Calculated properties

r²SCAN+rVV10 with HSE06 band edges run on P63/mmc Dy(0001) on Pnnm RuAs2(001) (remark: this method failed a lab check: a barrier's change between two metals on one substrate; 4f levels left out) finished: Schottky barrier Φ_n = 0.543 eV, Schottky barrier Φ_p = 0.455 eV
r²SCAN+rVV10 with HSE06 band edges run on SiO2(100) [P41212]/half-Heusler LiZnN(110) heterostructure finished: VBM of SiO2 relative to LiZnN = -3.98 eV, CBM of SiO2 relative to LiZnN = 1.68 eV
r²SCAN+rVV10 with HSE06 band edges run on P-3m1 MgO2H2(0001) on Pnma MoO3(100) finished: VBM of MgO2H2 relative to MoO3 = 1.93 eV, CBM of MgO2H2 relative to MoO3 = 5.27 eV
HSE06 with spin–orbit coupling run on interface of In0.3125Al0.6875As0.6875Sb0.3125 with InPSb (18.75% Sb) on InP(110) finished: CBM of InP0.8125Sb0.1875 relative to In0.3125Al0.6875As0.6875Sb0.3125 = -0.610 eV, VBM of In0.3125Al0.6875As0.6875Sb0.3125 relative to InP0.8125Sb0.1875 = 0.0136 eV, calculated band gap of In0.3125Al0.6875As0.6875Sb0.3125 = 1.46 eV, calculated band gap of InP0.8125Sb0.1875 = 0.860 eV
r²SCAN+rVV10 with HSE06 band edges run on tetragonal AlInP2(100) [zincblende (110)]/tetragonal PbTiO3(100) heterostructure finished: VBM of AlInP2 relative to PbTiO3 = 1.42 eV, CBM of AlInP2 relative to PbTiO3 = 0.752 eV
r²SCAN+rVV10 run on cubic TiCoSb(100)/tetragonal CaHCl(001) stack finished: work of separation = 0.507 J m⁻², minimum interfacial distance = 2.30 Å, interface dipole (ID) = 0.486 eV
r²SCAN+rVV10 run on fcc Pt(111)/cubic BaSe(100) stack finished: minimum interfacial distance = 2.52 Å, interface dipole (ID) = 2.66 eV
r²SCAN+rVV10 run on I-4 Ni3P(110) on Pm-3m BaZrO3(100) (remark: this method failed a lab check: work of separation) finished: work of separation = 1.58 J m⁻²
r²SCAN+rVV10 with HSE06 band edges run on Pnma Ni2Si(101) on P-3m1 SrZn2P2(0001) (remark: this method failed a lab check: a barrier's change between two metals on one substrate) finished: Schottky barrier Φ_n = 0.669 eV, Schottky barrier Φ_p = 0.776 eV
r²SCAN+rVV10 run on rhombohedral Sb(0001)/layered LiNbO2(0001) stack (remark: this method failed a lab check: work of separation) finished: work of separation = 0.595 J m⁻²
HSE06 with r²SCAN's spin-orbit shift run on bilayer with MoTeSe on top of PtSeTe finished: calculated band gap of PtSeTe = 1.13 eV, calculated band gap of MoTeSe = 1.59 eV
DFT (r2SCAN) run on Ti8GeSi7 (P-1) finished: crystallographic density D_x = 4.55 g/cc, energy relative to competing phases = 8 meV atom⁻¹, cohesive energy per atom = 5.40 eV/atom, total DOS at the Fermi energy = 0.24 per eV per atom
r²SCAN+rVV10 run on cubic HfO2(110)/sillenite Bi12SiO20(110) stack finished: work of separation = 1.69 J m⁻², minimum interfacial distance = 2.06 Å, interface dipole (ID) = -0.317 eV
r²SCAN+rVV10 with HSE06 band edges run on ε-ZnO2H2(010)/trigonal HfS2(0001) heterostructure finished: VBM of ZnO2H2 relative to HfS2 = -0.592 eV, CBM of ZnO2H2 relative to HfS2 = 2.48 eV
r²SCAN+rVV10 with HSE06 band edges run on hexagonal AuSn(10-10) on an orthorhombic CaB2O4(001) substrate (remark: this method failed a lab check: a barrier's change between two metals on one substrate) finished: Schottky barrier Φ_n = 3.21 eV, Schottky barrier Φ_p = 4.01 eV
evGW0 run on orthorhombic YAlTe3 (Pnma, #62) finished: calculated band gap = 2.0 eV